DFT results

Crystal; Functional; Remark; Schottky barrier Φ_n [eV]; Schottky barrier Φ_p [eV]
Pd₃Pb on ZnO(0001); r2SCAN with HSE06 band edges; this method failed its lab check; 0.05; 2.45
ZrAl₃ on 4H-SiC(0001); r2SCAN with HSE06 band edges; this method failed its lab check; 1.01; 2.13